{"formula": "RbSbTe2", "sg": "R3m, rhombohedral", "case": "(11-20) surface plane, 6.7 Å thick", "xc": "HSE06 hybrid DFT", "calculated energy band gap [eV]": 1.23}
{"formula": "potassium sodium chromium fluoride (K2NaCrF6)", "sg": "Fm-3m, cubic", "xc": "PBEsol+U", "calculated largest energy gap near the Fermi level [eV]": 3.744, "calculated gap between the highest occupied and lowest unoccupied levels [eV]": 3.744}
{"formula": "Y-Sc-Ir-Ni compound YScIrNi", "sg": "F-43m, cubic", "case": "neutral antisite Ir on the Y sublattice, supercell of 32 atoms", "xc": "r2SCAN+rVV10", "density of states within about 0.4 eV of the Fermi energy [states/eV per atom]": 0.611}
{"formula": "Hf2WGa2", "sg": "P4/mbm", "xc": "v2-sregTM", "density of states within about 0.2 eV of the Fermi energy [states/eV per atom]": 0.501}
{"formula": "Au-In compound Au3In", "sg": "Fmmm, orthorhombic", "xc": "GGA-PBEsol", "density of states within about 0.4 eV of the Fermi energy [states/eV per atom]": 0.306}
{"formula": "yttrium bismuth oxide (YBiO3)", "sg": "R3c, rhombohedral", "xc": "HSE06 hybrid DFT", "ΔEf [eV atom⁻¹]": -2.44}
{"formula": "barium copper cobalt fluoride (BaCuCoF6)", "sg": "C2, monoclinic", "xc": "PET-OMat-S (machine-learned potential)", "V/N [Å³ per atom]": 16.2}
{"formula": "zirconium vanadium sulfide (ZrVS4)", "sg": "Pc, monoclinic", "xc": "SevenNet-l3i5 (machine-learned potential)", "remark": "doubtful: it relaxed to a cell whose proportions differ from the given one's by over 8%", "lowest q = 0 optical phonon frequency ν_opt (minus sign if imaginary) [cm^-1]": 85.75}